Calculated properties

formula  method  remark  result
homogeneous gas reaction Ta(CH₃)₃Cl₂ + H → Ta(CH₂)(CH₃)₂Cl₂ + H₂ (abstraction by H)  CCSD(T)//ωB97X-D3(BJ)  the same calculation in ωB97M-V missed its lab check on activation energies; its basis overbinds saddles with such heavy atoms, so the barrier is probably too low  ΔH‡(298 K) relative to separated reactants on the doublet surface 27.1 kJ mol⁻¹
ligand-exchange pathway from GeH₄ + Al(CH₃)₂Cl to GeH₃Cl + AlH(CH₃)₂ in the gas phase  r2SCAN-D4//ωB97X-D3(BJ)  not checked against measurements; the saddle lies below the separated products  enthalpy of activation at 298 K (singlet pathway, from separated reactants) 91.9 kJ mol⁻¹
ligand-exchange pathway from SiH₂I₂ + Al(CH₃)₂Cl to SiHClI₂ + AlH(CH₃)₂ in the gas phase  PBE0-D3(BJ)//ωB97X-D3(BJ)  not checked against measurements; the saddle lies below the separated products  enthalpy of activation at 298 K (singlet pathway, from separated reactants) 61.3 kJ mol⁻¹
gas-phase conversion of Al(CH₃)₂Cl to Al(CH₃S)(CH₃)Cl via protonolysis by CH₃SH with release of CH₄  r2SCAN-D4//ωB97X-D3(BJ)  the same calculation in ωB97M-V missed its lab check on activation energies  enthalpy of activation at 298 K (singlet pathway, from separated reactants) -7.2 kJ mol⁻¹
the gas-phase silylation ReCl5 + SiHCl3 → Re(SiCl3)Cl4 + HCl  PW6B95-D3(BJ)//ωB97X-D3(BJ)  not checked against measurements; strong spin-orbit coupling is left out  298 K activation enthalpy for the triplet channel measured from the separated-reactant asymptote 114.3 kJ mol⁻¹
gas-phase protolysis TaH3Cp2 + CH3SH → TaH3(CH3S)Cp + CpH  PBE0-D3(BJ)//ωB97X-D3(BJ)  the same calculation in ωB97M-V missed its lab check on activation energies; part of the path wasn't followed, so the barrier may be higher  enthalpy of activation at 298 K (singlet pathway, from separated reactants) 150.4 kJ mol⁻¹
the gas-phase oxygen transfer RuH2(PF3)3 + N2O → RuH2(O)(PF3)3 + N2  PBE0-D3(BJ)//ωB97X-D3(BJ)  the same calculation in ωB97M-V missed its lab check on activation energies; a far lower saddle may exist  enthalpy of activation at 298 K (singlet pathway, from separated reactants) 142.8 kJ mol⁻¹
gas-phase conversion of WClF₅ to WCl₂F₄ via protonolysis by HCl with release of HF  CCSD(T)//ωB97X-D3(BJ)  the same calculation in ωB97M-V missed its lab check on activation energies; its basis overbinds saddles with such heavy atoms, so the barrier is probably too low  enthalpy of activation at 298 K (singlet pathway, from separated reactants) 105.1 kJ mol⁻¹
the gas-phase protolysis RuH(O)F3 + H2 → RuH2(O)F2 + HF  CCSD(T)//ωB97X-D3(BJ)  the same calculation in ωB97M-V missed its lab check on activation energies; a species has a lower, rearranged form; its basis overbinds saddles with such heavy atoms, so the barrier is probably too low  enthalpy of activation at 298 K (singlet pathway, from separated reactants) 97.1 kJ mol⁻¹
gas-phase protolysis of the zirconium complex Zr(N(CH₃)₂)4 by N₂H₄ to give Zr(N(CH₃)₂)3(NH₂NH) + HN(CH₃)₂  PW6B95-D3(BJ)//ωB97X-D3(BJ)  the same calculation in ωB97M-V missed its lab check on activation energies  enthalpy of activation at 298 K (singlet pathway, from separated reactants) -16.7 kJ mol⁻¹
the gas-phase protolysis W(CH3)5(OH) + H2O → W(CH3)4(OH)2 + CH4  PW6B95-D3(BJ)//ωB97X-D3(BJ)  the same calculation in ωB97M-V missed its lab check on activation energies  enthalpy of activation at 298 K (singlet pathway, from separated reactants) 41.7 kJ mol⁻¹
gas-phase conversion of BCl(OCH₃)₂ to B(OCH₃)₃ via protonolysis by CH₃OH with release of HCl  ωB97M-V//ωB97X-D3(BJ)  this method missed its lab check on activation energies  enthalpy of activation at 298 K (singlet pathway, from separated reactants) 20.7 kJ mol⁻¹